Formula, System, Method, Interatomic distance R(H-C) of the incipient bond [Å], Mayer bond order between the bond-forming H and C atoms
Ta(CH3)3Cl2 + HI → Ta(CH3)2Cl2I + CH4 protolysis transition state in the gas phase, singlet path, ωB97X-D3(BJ), 1.63, 0.19